Simulation summary

- Hf6RhSn2 (P-62m), neutral Sn vacancy, 27-atom cell: HSE density of states within about 0.4 eV of the Fermi level 0.612 states/eV per atom
- Fe2Ge3 (P-4c2), Bi substituting for Ge (5-fold site), 1 in 24: r²SCAN (remark: doubtful: the cells may be in different spin or electronic states, so their differences needn't come from the stated change) lattice constant a 5.622 Å, lattice constant c 9.125 Å, mean distance from the doped site to its 2 nearest neighbours 2.523 Å, change in volume per atom 7.798 %
- Co1 Ir2 Ni1 (I4/mmm, no. 139): rev-vdW-DF2 density of states within about 0.4 eV of the Fermi level 1.466 states/eV per atom, spin polarisation near the Fermi level -10.51 %, largest spin moment on one atom 0.490 μB
- F3 Mg1 Tl1 (Pm-3m, no. 221): r²SCAN0 calculated widest gap near the Fermi level 6.271 eV, calculated gap between filled and empty levels 6.271 eV
- Ge1 In4 Sn1 Te8 (C2/m, no. 12), atomically thin sheet, N = 2 layers: HSE (remark: doubtful: this k-mesh is coarse for a metal) ionization potential 5.24 eV
- Ag2 Fr2 Hf1 Se4 (C2, no. 5), Pt substituting for Ag (Pt_{Ag}) (site 1 of 2), 1/8 substitution: optPBE-vdW net spin moment of the cell 1.001 μB, largest spin moment on one atom 0.404 μB
- C1 Si3 Sn2(010) (Cm, no. 8), 3.8 Å thick: r²SCAN ionization potential 4.95 eV
- α-TiCr2, Ta substituting for Ti (Ta_{Ti}), 1/8 substitution: AM05 (remark: doubtful: it includes the strain energy of another functional's geometry) substitution energy -0.21 eV
- EuGa4 (I4/mmm): HSE calculated band gap 0.00 eV
- ZrFe3Ge2 (P63/mmc), neutral Fe vacancy (14-fold site), 36-atom cell, from the pure elements: r²SCAN formation energy 0.98 eV
- Mn1 Ni3 Sn8 (P422, no. 89): r²SCAN net magnetic moment 0.29 μB per atom
- Al1 In1 P1 Sb1(010) (Cc, no. 9), 8.5 Å thick: HISS+SOC calculated smallest direct gap 2.125 eV
- Ga1 Si2 Ta5 (Fmmm, no. 69), Sn substituting for Ga (Sn_{Ga}), 1/4 substitution: r²SCAN lattice constant a 9.341 Å, lattice constant b 9.342 Å, lattice constant c 11.93 Å, mean distance from the doped site to its 10 nearest neighbours 2.851 Å, change in volume per atom 1.182 %
- ordered InAs0.25Sb0.75 (P-1, no. 2), neutral Sb-on-As antisite (Sb_{As}), 32 atoms/cell: LDA density of states within about 0.4 eV of the Fermi level 0.556 states/eV per atom
- Cl6 In2 Rb1 Sc1 (R3, no. 146): HISS calculated widest gap near the Fermi level 4.708 eV, calculated gap between filled and empty levels 4.708 eV
- SrPt4ZnSb (P-1): r²SCAN lattice constant a 5.453 Å, lattice constant b 5.453 Å, lattice constant c 10.58 Å